Calculated properties

* α-cristobalite SiO2(101) with 4.9 single silanols per nm², reaction O-Co(C5H5)* + N2H4 → O-Co(NHNH2)* + CpH (co-reactant's ligand exchange; following O-H* + CoCp2 → O-Co(C5H5)* + CpH; the grafted Co is bonded to one O and one OH of the surface), 1.63 nm² cell: transition-state theory on HSE06-D3(BJ)//r2SCAN+rVV10 (remark: r2SCAN+rVV10 missed its lab check on barriers; a lower path may exist; a spin crossing wasn't calculated; the reference surface isn't in its lowest form; this method's largest rise lies between other states) log10(k/s⁻¹) from the adsorbed state at 100 °C -11.9, log10(k/s⁻¹) from the adsorbed state at 200 °C -6.7, log10(k/s⁻¹) from the adsorbed state at 300 °C -3.3, log10(k/s⁻¹) from the adsorbed state at 400 °C -0.9
* amorphous Si3N4 with NH2 and NH surface densities of 4.3 and 4.3 nm⁻², etch step (*N)2SiF2 + HF(g) → (*N)SiF3 + *NH (HF breaking the Si-N back bond; once the site has reacted with 1 HF), at the Si atom initially bonded to two F (1.59, 1.61 Å) and two N (1.73, 1.75 Å), 1.73 Å bond cleaved, 1.16 nm² surface cell: transition-state theory on RPBE//r2SCAN+rVV10 (remark: r2SCAN+rVV10 missed its lab check on barriers; a proton is already shared or passed in the adsorbed state; its edge-sharing tetrahedra may be unusually reactive; one patch of a glass that a learned potential made; one site of one small amorphous model; the surface is metastable, as it has a lower form) log10(k/s⁻¹) for barrier crossing from the adsorbed state at 25 °C -12.5, log10(k/s⁻¹) for barrier crossing from the adsorbed state at 250 °C -1.5, log10(k/s⁻¹) for barrier crossing from the adsorbed state at 600 °C 4.3
* H-terminated Si(100)-(2×1) with one H per dimer atom, reaction Si-H* + Sn(iPr)(NMe2)3 → Si-Sn(iPr)(NMe2)2* + HNMe2 (ligand exchange on a hydrogen-ended surface), periodic cell with a 1.18 nm² cross section: transition-state theory on HSE06-D3(BJ)//r2SCAN+rVV10 with a ωB97M-V cluster correction (remark: not checked against measurements) log10(k/s⁻¹) from the adsorbed state at 100 °C 4.9, log10(k/s⁻¹) from the adsorbed state at 200 °C 6.5, log10(k/s⁻¹) from the adsorbed state at 300 °C 7.6, log10(k/s⁻¹) from the adsorbed state at 400 °C 8.4
* Ge(110) surface with its remaining dangling bonds terminated by H, reaction AlCl3(g) → AlCl2* + Cl* (dissociative adsorption) at two bonded surface atoms (bare Ge and bare Ge), 1.36 nm² slab cell: transition-state theory on HSE06-D3(BJ)//r2SCAN+rVV10 with a ωB97M-V cluster correction (remark: r2SCAN+rVV10 missed its lab check on barriers) log10(k/s⁻¹) from the adsorbed state at 300 °C 10.8, log10(k/s⁻¹) from the adsorbed state at 400 °C 11.1, log10(k/s⁻¹) from the adsorbed state at 500 °C 11.3